We ran rVV10 on a 2D slab of CrSBr (chromium sulfide bromide) (Pmmn, No. 59) (1L) and found that its ionization energy is 6.03 eV.

We ran rev-vdW-DF2 on a 2D slab of Sn2AsBr (Pmn21, No. 31) (1L) and found that its ionization energy is 5.35 eV.